Calculated properties

Formula	Space group	Functional	Remark	Result
Si/Si0.875Sn0.125 on Ge(001)	-	HSE06+SOC	-	band offset CBM(Si₀.₈₇₅Sn₀.₁₂₅) − CBM(Si) 0.286 eV; band offset VBM(Si) − VBM(Si₀.₈₇₅Sn₀.₁₂₅) -0.121 eV; calculated energy gap of Si 0.469 eV
cubic Na₂S(111) covered by orthorhombic Ag₃Sn(100)	-	r²SCAN+rVV10	-	d_min (film–substrate) 2.72 Å; interface dipole 1.59 eV
cubic BaSnO₃(110) covered by orthorhombic Nd₂S₃(101)	-	r²SCAN+rVV10	-	work per unit area to separate the interface into two free surfaces 1.23 J/m^2; d_min (film–substrate) 2.33 Å; interface dipole -0.173 eV
P-3m1 Ag2F(10-10) on Fm-3m Co2FeAl(100)	-	r²SCAN+rVV10	-	work per unit area to separate the interface into two free surfaces 2.80 J/m^2; d_min (film–substrate) 1.81 Å; contact potential difference Φ(Ag₂F) − Φ(Co₂FeAl) 1.11 eV
Co2Si on Ge(111)	-	r²SCAN with HSE06 band edges	-	ΦBn 0.609 eV; ΦBp 0.0434 eV
orthorhombic Mo₂C(101)/t-ZrO₂(101)	-	r²SCAN+rVV10 with HSE06 band edges	this method failed a lab check: a barrier's change between two metals on one substrate	ΦBn 1.91 eV; ΦBp 3.78 eV
monolayer In2Se3-down stacked on monolayer SnSe₂	-	r²SCAN+rVV10	unreliable, as it has next to no gap	E_bind 12.0 meV/Å^2; van der Waals gap 3.48 Å; interface dipole -0.0628 eV
P21/c ZrO2(11-1) on Pmn21 AgCd2GaS4(100)	-	r²SCAN+rVV10	-	work per unit area to separate the interface into two free surfaces 0.722 J/m^2; d_min (film–substrate) 1.86 Å; interface dipole -0.788 eV
monoclinic Gd₃BiO₃(001) covered by trigonal SnSe₂(0001)	-	r²SCAN+rVV10	-	work per unit area to separate the interface into two free surfaces 1.04 J/m^2; d_min (film–substrate) 2.97 Å; interface dipole 2.68 eV
β-In₀.₅Ga₁.₅O₃/β-AlIn₀.₅Ga₀.₅O₃ (substrate: β-In₀.₅Ga₁.₅O₃(010))	-	a dielectric-dependent hybrid+SOC	this method failed a lab check: barrier for holes	band offset VBM(β-In₀.₅Ga₁.₅O₃) − VBM(β-AlIn₀.₅Ga₀.₅O₃) 0.0600 eV
P63/mcm Sc5Si3(10-10) on Fddd TiSi2(111)	-	r²SCAN+rVV10	-	work per unit area to separate the interface into two free surfaces 2.96 J/m^2; d_min (film–substrate) 2.39 Å; contact potential difference Φ(Sc₅Si₃) − Φ(TiSi₂) -1.50 eV
R-3m PtCoO2(11-20) on Im-3m W(100), fit 4	-	r²SCAN+rVV10	-	work per unit area to separate the interface into two free surfaces 4.31 J/m^2; d_min (film–substrate) 2.00 Å; contact potential difference Φ(PtCoO₂) − Φ(W) 0.481 eV
tetragonal LaCuOS(102) covered by cubic Ca(100)	-	r²SCAN+rVV10	-	d_min (film–substrate) 2.20 Å; interface dipole 0.505 eV
Sc₅GeTe₅	C2/m	r²SCAN+rVV10	-	bulk modulus 60 GPa
orthorhombic CaSc₂O₄(100) covered by hexagonal MoP(101̄0), coincidence cell 4	-	r²SCAN+rVV10	this method failed a lab check: work of separation	work per unit area to separate the interface into two free surfaces 0.837 J/m^2
rhombohedral Ga₂O₃(011̄2) covered by rhombohedral InBO₃(101̄1)	-	r²SCAN+rVV10	-	work per unit area to separate the interface into two free surfaces 1.32 J/m^2; d_min (film–substrate) 1.95 Å; interface dipole -0.121 eV
cubic GeTe(110) covered by α-Ga(111)	-	r²SCAN+rVV10	this method failed a lab check: work of separation	work per unit area to separate the interface into two free surfaces 0.963 J/m^2
tetragonal CuAl₂(211) covered by cubic ErSb(100)	-	r²SCAN+rVV10	-	work per unit area to separate the interface into two free surfaces 1.30 J/m^2; d_min (film–substrate) 2.59 Å; contact potential difference Φ(ErSb) − Φ(CuAl₂) -0.146 eV
Rh(111)/Li₂CO₃(001) (zabuyelite type) stack	-	r²SCAN+rVV10	-	interlayer distance at the interface 2.47 Å
P2/c GdTaO4(001) on I-4 Cu2ZnSnS4(100)	-	r²SCAN+rVV10 with HSE06 band edges	4f levels left out	band offset VBM(GdTaO₄) − VBM(Cu₂ZnSnS₄) -2.44 eV; band offset CBM(GdTaO₄) − CBM(Cu₂ZnSnS₄) 1.83 eV
3C-Ag(111)/corundum-type Mg₄Nb₂O₉(0001)	-	r²SCAN+rVV10 with HSE06 band edges	this method failed a lab check: a barrier's change between two metals on one substrate	ΦBn 2.07 eV; ΦBp 3.18 eV
orthorhombic La₂TiO₅(001) covered by orthorhombic MoO₃(100)	-	r²SCAN+rVV10	-	work per unit area to separate the interface into two free surfaces 0.417 J/m^2; d_min (film–substrate) 2.46 Å; interface dipole 1.41 eV
Fd-3m LuIr2(110) on F-43m CdS(110)	-	r²SCAN+rVV10	-	d_min (film–substrate) 2.27 Å; interface dipole -0.0708 eV
monolayer GeS stacked on monolayer WSe₂	-	r²SCAN+rVV10	-	E_bind 18.4 meV/Å^2; van der Waals gap 3.38 Å; interface dipole 0.0600 eV
tetragonal NiF₂(100) covered by palmierite-type Sr₃V₂O₈(011̄2)	-	r²SCAN+rVV10	-	work per unit area to separate the interface into two free surfaces 1.17 J/m^2; d_min (film–substrate) 1.95 Å; interface dipole -1.61 eV
P4/nmm ZrS(001) on Fm-3m Cu(111), fit 3	-	r²SCAN+rVV10	-	work per unit area to separate the interface into two free surfaces 1.42 J/m^2; d_min (film–substrate) 2.36 Å; contact potential difference Φ(ZrS) − Φ(Cu) -1.48 eV
monolayer SnSe stacked on monolayer SnS	-	r²SCAN+rVV10 with HSE06 band edges	this method failed a lab check: barrier for holes	band offset VBM(SnS) − VBM(SnSe) -0.414 eV
cubic Mg₂Ge(111) covered by 3C-Ag(111)	-	r²SCAN+rVV10	-	d_min (film–substrate) 2.61 Å; interface dipole 1.44 eV
P4/nmm LaOBr(001) on P42/mnm TiO2(100)	-	r²SCAN+rVV10 with HSE06 band edges	-	band offset VBM(LaOBr) − VBM(TiO₂) 0.460 eV; band offset CBM(LaOBr) − CBM(TiO₂) 2.11 eV
Cu(111)/Pb-terminated PbTiO₃(100) (tetragonal perovskite type) stack	-	r²SCAN+rVV10 with HSE06 band edges	-	ΦBn 1.22 eV
monoclinic Cu₂SiS₃(010)/rhombohedral Bi₂Te₃(0001) heterointerface	-	r²SCAN+rVV10 with HSE06 band edges	-	band offset VBM(Cu₂SiS₃) − VBM(Bi₂Te₃) -0.181 eV; band offset CBM(Cu₂SiS₃) − CBM(Bi₂Te₃) 2.06 eV
CuAu(101)/WO₃(001) (monoclinic tungsten trioxide type) stack	-	r²SCAN+rVV10	this method failed a lab check: a work of adhesion's change between two substrates	reversible work per unit area to separate the interface into two free surfaces 0.660 J/m^2; interfacial work of adhesion (bounded above by 2γ of the metal) 0.661 J/m^2; Young contact angle θY 122 degrees